compound  system  method  remark  result
reaction [WO4]²⁻ + C4H6O5 ⇌ [WO2(C4H3O5)(OH)]²⁻ + H2O in aqueous solution  ligand, in any protonation state: L-malate  r2SCAN-D4/SMD//B3LYP-D4 with no outer waters  not checked against measurements, and ωB97M-V/SMD's mean absolute error on binding constants is 9.3 log units  log10 of the equilibrium constant at 25 °C 15.1
reaction of [VO(OH)3] with C6H8O7 in water to give [VO(C6H6O7)(OH)(H2O)] and H2O  ligand, in any protonation state: citrate  PBE0-D3(BJ)/SMD//B3LYP-D4 with no outer waters  not checked against measurements, and ωB97M-V/SMD's mean absolute error on binding constants is 9.3 log units  log10 of the equilibrium constant at 25 °C 0.0
the aqueous equilibrium [Pt(OH)4(H2O)2] + C3H4O4 ⇌ [Pt(C3H2O4)(OH)2(H2O)2] + 2 H2O  ligand, in any protonation state: malonate  PBE0-D3(BJ)/SMD//B3LYP-D4 with no outer waters  not checked against measurements, and ωB97M-V/SMD's mean absolute error on binding constants is 9.3 log units  log10 of the equilibrium constant at 25 °C 10.4
reaction of [TeO(OH)2(H2O)] with C2H2O4 in water to give [Te(C2HO4)(OH)3] and H2O  ligand, in any protonation state: oxalate  ωB97M-V/SMD//B3LYP-D4 with no outer waters  not checked against measurements, and ωB97M-V/SMD's mean absolute error on binding constants is 9.3 log units  log10 of the equilibrium constant at 25 °C 5.3; standard Gibbs energy of reaction at 25 °C -30.1 kJ/mol